Task: estimate the HSE06 on r2SCAN geometries result for GaN:Mg (P6₃mc) with [Mg] = 9.2×10²⁰ cm⁻³ (2.08% of Ga sites) (neutral dopants in a periodic supercell, undoped r2SCAN lattice parameters, without SOC) (remark: this method missed its lab check).
Answer: shift of the absorption edge to higher energy 0.222 eV, optical m* for p-type carriers 1.37 m0 and Drude plasma frequency 0.959 eV